Computed values

rev-vdW-DF2 predicts that OCFO* → CO2* + F* on Ir(100) (remark: the saddle is mainly another motion than the bond's breaking) has a C-F distance in the transition state (breaking bond) of 1.40 Å, a magnitude of the transition state's imaginary frequency (rigid slab) of 69 cm-1, a net Bader charge on the adsorbate in the transition state of -0.59 e and a zero-point correction to the forward barrier of -0.04 eV. rev-vdW-DF2 predicts that the reaction hfac* → CF2C(O)CHC(CF3)O* + F* on Al/Cu-terminated θ-CuAl2(101) (hfac: hexafluoroacetylacetonate) (remark: the surface itself rearranges) has a C-F distance in the transition state (breaking bond) of 1.96 Å, a magnitude of the transition state's imaginary frequency (rigid slab) of 178 cm-1, a net Bader charge on the adsorbate in the transition state of -2.85 e and a zero-point correction to the forward barrier of -0.05 eV.